Simulation summary

Formula; Symmetry; Case; Theory; Computed minimum direct band gap [eV]
trigonal Cd₂HgZn₃S₆; P3m1; -; HSE06; 1.863
Sr2PtO4; Imma; -; HSE12; 3.271
tetragonal B₂CTe; I-42d; -; sX-LDA; 0.682
Ruddlesden-Popper barium orthostannate; -; -; GW (G0W0 from HSE06); 5.469
Cs2Bi2O5; P1; -; HSEsol; 2.569
tetragonal Ca₄AsTe₂Cl; I4/mmm; -; mTASK; 2.943
2H-YCuO₂; P6₃/mmc; at 2.5 GPa; HSE06; 4.227
trigonal CsCdBiCl₆; P312; -; DD-r²SCANH; 6.747